First-principles data

Task: estimate the HSE06 result for LiCu3Zr2O6 (P63/mcm).
Answer: theoretical minimum direct band gap 3.67 eV and theoretical fundamental gap including spin–orbit effects 3.55 eV

Task: estimate the HSE06 result for FeInTeO6 (P321).
Answer: theoretical minimum direct band gap 3.73 eV

Task: estimate the HSE06 result for Ga3HfSe3S2 (P3m1).
Answer: theoretical minimum direct band gap 1.80 eV and theoretical fundamental gap including spin–orbit effects 1.11 eV

Task: estimate the HSE06 result for TlBr (Cmcm).
Answer: theoretical minimum direct band gap 2.69 eV
Experimentally, TlBr (CsCl structure, Pm-3m) has a smallest direct gap of 3.02 eV (4.2 K, X6+ to X6-).

Q: What does HSE06 give for Li2Mg2Hf3N6 (R-3m)?
A: The theoretical minimum direct band gap is 3.30 eV and the theoretical fundamental gap including spin–orbit effects is 2.36 eV.

Q: What does HSE06 give for ZrSnN2 (P2/m)?
A: The theoretical minimum direct band gap is 1.74 eV and the D_calc is 5.19 g/cm^3.

Task: estimate the r²SCAN result for Li4Cu2SbAsS8 (Cm).
Answer: theoretical minimum direct band gap 0.84 eV

Q: What does r²SCAN give for BaAg2GeS4 (I-42m)?
A: The theoretical minimum direct band gap is 1.50 eV.

Task: estimate the HSE06+D3 result for Si2H2S3 (Pnma).
Answer: theoretical minimum direct band gap 4.64 eV, D_calc 1.95 g/cm^3 and energy above the lowest-energy combination of other phases 40 meV atom⁻¹

Q: What does HSE06 give for Ca2BiVO6 (Cmc21)?
A: The theoretical minimum direct band gap is 4.37 eV, the D_calc is 4.86 g/cm^3 and the energy above the lowest-energy combination of other phases is -38 meV atom⁻¹.

Task: estimate the HSE06 result for CaCdBe(SO4)F4 (Pmma).
Answer: theoretical minimum direct band gap 5.97 eV

Task: estimate the HSE06 result for PtSbAs (Pbca).
Answer: theoretical minimum direct band gap 0.57 eV and theoretical fundamental gap including spin–orbit effects 0.26 eV